Simulation summary

| Crystal | Symmetry | Method | Remark | Energy of mixing ΔE_mix (reference states: HfTiS₃Se and HfSnS₃Se, both in space group Pm) [meV atom⁻¹] |
|---|---|---|---|---|
| SnTiHf₂S₆Se₂ | Cm | HSE06+D3(BJ) | doubtful: it includes the strain energy of another functional's geometry | 18.73 |